1. H-terminated Si(110) surface, one H atop each top Si atom, after Cl substitution of 7.2 H nm⁻², removal of one surface atom as SiCl(g), 1.25 nm² surface cell: HSE06//r2SCAN+rVV10 (remark: not checked against measurements; an upper bound) E$_{removal}$ (easiest site found, any ligands from the surface) 4.91 eV